Calculated properties

## nickel carbide(112̄0) (space group P6₃22), 6.8 Å thick layer
DFT-r2SCAN results
calculated band gap: 0.00 eV

## CsCl-type RuTi, Pb on the Ru site (Pb_Ru), 12.5% Pb-doped
DFT-PBEsol results
DOS within ~0.4 eV of E_F: 0.680 states/eV per atom

## MoW₂Ta(010) (space group Immm), 4.5 Å thick layer
DFT (LDA) results
WF: 4.52 eV

## InAg₂Sr₂(101) (space group P4/mbm), 9.4 Å thick layer
DFT (LDA) results
remark: doubtful: it includes the strain energy of another functional's geometry
E_surf: 0.89 J m⁻²

## In₂CuAu₉ (space group P4/mmm), neutral native Au interstitial (Auᵢ), 24 atoms per supercell
DFT-HSE06 results
DOS within ~0.4 eV of E_F: 0.254 states/eV per atom

## PtCaGe (space group P31m), neutral Pt-site vacancy (V_Pt) (next to 3 Ca and 6 Ge), 27 atoms per supercell
DFT-r2SCAN results
mean outward displacement of first-shell atoms from the defect site: 0.002 Å
max. displacement of host atoms: 0.442 Å

## Hg₂Cd₂SSe₃ (space group Amm2)
DFT-PBEsol results
average volume per atom: 27.6 A^3/atom

## Zn₃Au₂Sc₂ (space group C2/m), neutral Sc-site vacancy (V_Sc), 28 atoms per supercell
DFT-r2SCAN results
DOS within ~0.4 eV of E_F: 0.520 states/eV per atom

## Ti₂ZrHfAs₂ (space group I4mm)
DFT-r2SCAN results
DOS within ~0.2 eV of E_F: 0.455 states/eV per atom

## IrV₂C (space group P6₃/mmc), neutral O interstitial (Oᵢ), 32 atoms per supercell
DFT-HSE06 results
DOS within ~0.4 eV of E_F: 0.429 states/eV per atom

## MgAgF4 (space group P21/c), (001) surface, 5.4 Å film
DFT-HSE06 results
WF: 7.35 eV

## CuPdTl₂F₆ (space group I4/mmm), neutral native F interstitial (Fᵢ), 30-atom supercell, referenced to the pure elements
DFT-PBEsol results
E_f: -0.17 eV

## CuYP (space group I4₁md), La on the Y site (La_Y), site fraction 1/10
DFT-r2SCAN results
lattice parameter a: 3.948 Å
c: 13.69 Å
⟨d⟩ from the doped site to its 12 NNs: 3.062 Å
atomic volume change ΔΩ/Ω_0: 1.505 %

## LaPtAuAl2 (space group P4/nmm), (100) surface, 8.7 Å film
DFT-HSE06 results
DOS within ~0.2 eV of E_F: 0.498 states/eV per atom

## SrPbTeO6 (space group P312), neutral H interstitial, 27-atom cell
DFT-r2SCAN results
max. displacement of host atoms: 0.410 Å

## Ga₇Ni₅Sc (space group Imm2)
SevenNet-0 (machine-learned potential) results
formation energy per atom: -0.45 eV/atom

## PdPt₄Zr (space group Cmcm)
DFT-PBEsol results
average volume per atom: 15.6 A^3/atom

## Cu6HfZr2As6 (space group P-31m)
DFT-PBEsol results
formation energy per atom: -0.47 eV/atom

## TaMo3S6Te2 (space group Cm)
HISS results
DOS within ~0.4 eV of E_F: 0.181 states/eV per atom

## Al₂In₃As₄Sb (space group Imm2)
mTASK results
calculated band gap: 1.33 eV

## Sn₃Pb₄S₅Se₂ (space group Cm), In on the Sn site (In_Sn) (site 1 of 3), site fraction 1/9
DFT-PBEsol results
lattice parameter a: 7.203 Å
b lattice parameter: 4.170 Å
c: 23.84 Å
⟨d⟩ from the doped site to its 6 NNs: 2.853 Å
atomic volume change ΔΩ/Ω_0: -0.408 %

## Y₂Ge₃(001) (space group Immm), 8.3 Å thick layer
DFT-HSE06 results
WF: 2.20 eV

## Mo₁₅Ta (space group Pm3̄m), neutral H interstitial (Hᵢ), 32 atoms per supercell
vdW-DF2 results
DOS within ~0.4 eV of E_F: 0.641 states/eV per atom

## SrAuAg (space group Pnma), Ba substituting for Sr, 1 in 8
r2SCAN+SOC results
DOS within ~0.4 eV of E_F: 0.327 states/eV per atom